PBEsol on r²SCAN+rVV10 geometries run on a free-standing (101) film of 6 cation layers cut from tetragonal (P42/nmc) HfO2, indexed on a 3.6 × 3.6 × 5.2 Å cell, bare, doped with 2 Al for Hf and 1 O vacancy per 45 Å² cell, dopants in the second cation layer (remark: not checked against measurements; the doped film is only metastable) finished: energy of solution with corundum consumed and monoclinic HfO2 released = 0.531 eV per Al, E_vac offset change vs. undoped film (dopant-side face − far face) = -0.78 eV